## Mg2Ru2P (P4/mbm)
PET-OMAD-S (machine-learned potential) results
incompressibility: 133 GPa

## Y<sub>4</sub>LaSe<sub>5</sub> (R-3m), neutral vacancy on the Y sublattice (site 1 of 2), 30-atom simulation cell, with respect to the elemental phases
GGA-PBEsol results
formation energy: 1.03 eV

## Au<sub>3</sub>Pd<sub>12</sub>Sb (P4/mmm), neutral Au-on-Pd antisite (site 5 of 5), 32-atom simulation cell, with respect to the elemental phases
GAM results
remark: doubtful: it includes the strain energy of another functional's geometry
formation energy: 0.49 eV

## BaCaZnS3 (Cmcm), Cd substituting for Zn, 1 in 6
HSE results
calculated largest gap near E<sub>F</sub>: 3.165 eV
calculated gap between the highest occupied and lowest unoccupied levels: 3.165 eV